formula & space group & system & functional & remark & result \\
\hline
Y₂TaNbO₈ & No. 3 & at 8 GPa & LDA & doubtful: the k-points may have missed a band edge, or a crossing of bands & m_e* 2.96 m₀ \\
SnPb₂SeTe₂ & No. 164 & +1.2% uniaxial strain along [11-20] & r²SCAN & - & strain energy 0.761 meV per atom; uniaxial stress (tension positive) 0.642 GPa \\